Computed values

Calculations on Al replacing Ga, plus added F, near the interface of an amorphous Al₂O₃ layer on amorphous InGaZnO₄ (2.2 Å into the amorphous InGaZnO4 from interface 1) with HSE06 (remark: one site in one model; includes a wider rearrangement of the stack; an unsure charge correction; not checked against measurements) yield a F binding energy relative to interstitial F 6.3 Å into a-InGaZnO₄, positive if bound, EF at midgap of a-InGaZnO₄ of 0.01 eV.